Task: estimate the PBE result for Ba2OS (11-20) (P3m1) (9.2 Å thick film).
Answer: EA 1.7 eV

Task: estimate the optB88-vdW result for a 2D sheet of MoWO4Br4 (Pm) (1 ML).
Answer: EA 6.2 eV